Simulation summary

Au3Cu2In (space group Cmmm), (010) surface, 19.4 Å film; GGA-PBEsol; surface energy 0.9 J/m2
La3YCu4S4Te4 (space group P1); r2SCAN meta-GGA; bulk modulus 66 GPa
Sr4AgAu3Bi4 (space group P-43m); HSE06 hybrid DFT; calculated band gap 0.0 eV
Ta4GaB (space group P4/mcc), (101) surface, 9.6 Å film; r2SCAN meta-GGA; work function 3.8 eV
TaPt (space group P4/mmm), (110) surface, 9.9 Å film; HSE06 hybrid DFT; density of states within about 0.2 eV of the Fermi level 0.549 states/eV per atom
Au2Sn2Sb (space group Cmc21), (010) surface, 18.8 Å film; GGA-PBEsol; surface energy 0.6 J/m2
W2Co3Pt4 (space group C2/m), (110) surface, 10.3 Å film; HSE06 hybrid DFT; density of states within about 0.2 eV of the Fermi level 0.319 states/eV per atom; spin polarisation near the Fermi level 4.46 %; largest spin moment on one atom 2.051 μB
AgZnHgGaS2Se2 (space group Cm); SevenNet-0 (machine-learned potential); shear modulus (Hill average) 14.32 GPa; Young's modulus (Hill average) 38.96 GPa; highest zone-centre vibration of the computed cell 320.4 cm⁻¹; energy of mixing from AgHg2GaS2Se2 and AgZn2GaS2Se2 in the Cm structure 5.229 meV/atom; Poisson's ratio (Hill average) 0.360; longitudinal speed of sound in a polycrystal 3.416 km/s
Cu3AsSe4 (space group I-42m), Ge substituting for Cu (site 2 of 2), 1 in 12; GGA-PBEsol; substitution energy 0.7 eV
TaZn3 (space group P63/mmc), (0001) surface, 11.1 Å film; r2SCAN meta-GGA; calculated band gap 0.0 eV
Nb2VRu6Zn3 (space group Immm); r²SCAN-L (remark: doubtful: it includes the strain energy of another functional's geometry); formation energy -0.3 eV/atom
calcite-type YbBO3, neutral B vacancy, 40-atom cell; r2SCAN meta-GGA (remark: 4f levels left out; 4f moments left out); net spin moment of the cell 3 μB; largest spin moment on one atom 0.741 μB
SnSi3Ge4 (space group Pm); r2SCAN meta-GGA; lattice constant a 6.973 Å; lattice constant b 4.022 Å; lattice constant c 13.34 Å
AuN2Se (space group P-1); r²SCAN+D3(BJ); bulk modulus 11 GPa
In8N3As5 (space group I-4m2), Sb incorporated on the As sublattice (site 2 of 2), 1 in 10; GGA-PBEsol; substitution energy 0.8 eV
Sr6ZnBi2 (space group P-62m), (10-10) surface, 22.9 Å film; DFT-LDA; work function 1.5 eV
Pu2Ir (space group P31m), Al substituting for Ir (site 2 of 2), 1 in 9; GGA-PBEsol; substitution energy 1.6 eV
Ca2ScAg3 (space group P4/mmm); HSE06 hybrid DFT; bulk modulus 46 GPa
Cd3Hg2Te5 (space group Cm), S incorporated on the Te sublattice (next to 4 Cd), 1 in 15; DFT-LDA (remark: doubtful: it includes the strain energy of another functional's geometry); substitution energy -0.4 eV
Sr2BiF2 (space group I4/mmm), (101) surface, 15.5 Å film; HSE06 hybrid DFT; density of states within about 0.2 eV of the Fermi level 0.078 states/eV per atom
Ca3Ag2Zn (space group P4/mmm), (110) surface, 10.2 Å film; HSE06 hybrid DFT; work function 3.0 eV
MgAl2O4 (space group I41/amd); HSE06 hybrid DFT; calculated widest gap near the Fermi level 7.217 eV; calculated gap between filled and empty levels 7.217 eV
Ti2CF2 MXene, neutral C vacancy, 35-atom cell; rVV10; density of states within about 0.4 eV of the Fermi level 0.471 states/eV per atom
MoNiB2 (space group Pnma), (001) surface, 8.9 Å film; HSE06 hybrid DFT; calculated band gap 0.0 eV
HfNbWC3 (space group P3m1), (11-20) surface, 6.3 Å film; GGA-PBEsol; surface energy 3.2 J/m2
Sr2IrPt3Al4 (space group P-4m2), neutral Ir interstitial, 30-atom cell; r²SCAN+SOC (remark: doubtful: a label or description may not fit the structure that was computed); density of states within about 0.4 eV of the Fermi level 0.395 states/eV per atom
Ga2SnI6 (space group R3); rVV10; mean electron effective mass 0.41 m_e
Nb2FePtSn2 (space group I-42d); MACE-MPA-0 (machine-learned potential); formation energy -0.3 eV/atom
In4AlP4As (space group I-4m2), (100) surface, 4.1 Å film; HSE03; calculated band gap 2.1 eV
SrAgIn2Sn (space group I4mm), (100) surface, 9.2 Å film; r2SCAN meta-GGA; surface energy 0.7 J/m2
WMoSSe3 (space group Pm), 2D sheet, 1 layer; r2SCAN meta-GGA (remark: doubtful); electron affinity 4.1 eV
KCrC4H4O10 (space group C2/m); r2SCAN meta-GGA; largest spin moment on one atom 2.858 μB